{"compound": "Sn3PbSe2Te2", "space_group": "Fmm2", "method": "SCAN+rVV10", "ΔH_mix relative to Pb2SeTe (Pmm2) and Sn2SeTe (Pmm2) [meV per atom]": 3.054}
{"compound": "SnPb3Se2Te2", "space_group": "Fmm2", "method": "r2SCAN+rVV10+SOC", "ΔH_mix relative to Pb2SeTe (Pmm2) and Sn2SeTe (Pmm2) [meV per atom]": -2.226}